First-principles data

MgHg2Se3(010) slab (Imm2), thickness t = 12.9 Å; PBEsol; conduction band minimum below the vacuum level 4.9 eV
MgBeZn2O4(100) slab (I-42m), thickness t = 8.8 Å; r²SCAN; conduction band minimum below the vacuum level 5.2 eV